Computed values

transition state of the gas-phase insertion SiH(N(CH3)2)3 + GeH2 → CH3N(CH3)Si(GeH3)(N(CH3)2)N(CH3)CH3, on the singlet surface; ωB97X-D3(BJ); magnitude of the imaginary frequency 218 cm-1; total Hirshfeld charge on the first reactant's atoms 0.09 e
wurtzite CdSe in P63mc, interstitial Pd; DD-RSH-CAM (remark: a lower state may be missing; this method missed its lab check on levels); zero phonon line (electron capture at charge +1) 1.20 eV; relaxation energy (electron capture at charge +1) 0.35 eV; mean phonon energy (electron capture at charge +1) 18 meV; lower bound on the Huang Rhys factor (electron capture at charge +1) 19.4; classical barrier to nonradiative capture (electron capture at charge +1) 0.51 eV; emission peak if radiative (electron capture at charge +1) 0.85 eV
reaction Rh(CH2CHCH2)(CO)2* → Rh(CH2CHCH2)(CO)* + CO* on Si-terminated MnP-type RhSi(011) (axes b < a < c) precovered with 20.2 Rh per nm², A = 1.58 nm²; rev-vdW-DF2 (remark: the surface itself rearranges); Rh-C distance in the transition state (breaking bond) 2.44 Å; magnitude of the transition state's imaginary frequency (rigid slab) 47 cm-1; net Bader charge on the adsorbate in the transition state -0.41 e; zero-point correction to the forward barrier -0.01 eV
In-Ga-Zn oxide (amorphous, 2:1:2 metal atomic ratio), O atom (neighbours Ga at 1.83 Å (which has 4 O), Zn at 1.98 Å (4 O), In at 2.25 Å (5 O)), pristine, quenched model 7, 1 eV broadening, energies calibrated against the measured ZnO peak; LAK with a full core hole on r²SCAN geometries (remark: not checked against measurements; a learned potential made the glass); peak cross-section of the O K-edge absorption (1st of 3 peaks) 0.90 Mb; peak cross-section of the O K-edge absorption (2nd of 3 peaks) 1.02 Mb; peak cross-section of the O K-edge absorption (3rd of 3 peaks) 0.44 Mb
LaF3(0001), ligand transfer F* + Al(CH3)2(OCH3) → OCH3* + AlF(CH3)2, which hands OCH3 to a top La atom (originally bonded to 9 F), 1.33 nm² cell; transition-state theory on rev-vdW-DF2//r²SCAN+rVV10 (remark: r2SCAN+rVV10 missed its lab check on barriers; a higher saddle may lie on the way; a lower path may exist; other bonds change too; the products lie above the transition state); log10 of the rate constant of crossing the barrier in s⁻¹ (from the adsorbed state, 150 °C) -1.5; log10 of the rate constant of crossing the barrier in s⁻¹ (from the adsorbed state, 250 °C) 1.1; log10 of the rate constant of crossing the barrier in s⁻¹ (from the adsorbed state, 350 °C) 2.9
β-Si3N4, pair made of silicon-site hafnium and silicon-site hafnium (Hf_Si–Hf_Si), lowest formation energy configuration for each q; DD-r²SCAN (remark: the supercell may bias an open shell's anisotropy; not checked against measurements); slope of the formation energy with tensile biaxial strain in the (001) plane (charge -1, Fermi level at the valence band top) -485 meV/%; slope of the formation energy with tensile strain under uniaxial stress along [100] (charge -1, Fermi level at the valence band top, minimum over orientations) -182 meV/%; slope of the formation energy with tensile strain under uniaxial stress along [100] (charge -1, Fermi level at the valence band top, maximum over orientations) -59 meV/%
NbSi2 in P6_222, silicon-site hafnium (Hf_Si); PBEsol on r²SCAN geometries (remark: not checked against measurements); solution energy (against bulk Hf and bulk Si) 1.87 eV
near-interface Sn_Si in the Si4O5N2/Si(001) system, site in the amorphous Si4O5N2 film, 1.2 Å off interface 2, bonds to 1 nitrogen and 3 oxygen; HISS (remark: one site in one model; one charge is only metastable; includes a wider rearrangement of the stack; the same calculation in HSE06 missed its lab check); transition level above valence band of Si (0/-1) 3.46 eV; transition level above valence band of Si (0/-2) 2.28 eV